DFT results

[HSE06] Pt3Pd4Sn (C2/m): DOS within ~0.2 eV of EF = 0.613 states/eV per atom
[r2SCAN] ScInGaAlO6 (R3): mean atomic volume = 10.3 Å3/atom